gaseous AlF2(OCH3) by rev-vdW-DF2//r2SCAN+rVV10 (remark: only r2SCAN+rVV10 has a lab check's verdict) → E_dim per dimer (negative = bound) -2.92 eV
clean Cu(111) surface, reaction C8H17S* → C8H17* + S* at a full inhibitor layer of 1-octanethiol (bound by OctSH → C8H17S* + ½ H2; 6.1 per nm²), 1.48 nm² cell by transition-state theory on optB88-vdW//r2SCAN+rVV10 (remark: r2SCAN+rVV10 missed its lab check on layers' densities and losses) → Arrhenius activation energy of the forward reaction at 250 °C 1.37 eV, 250 °C rate constant in the forward direction, as log10(k/s⁻¹) -0.2, log10 of the site-normalised forward rate (s⁻¹) at 250 °C, reverse step neglected -0.2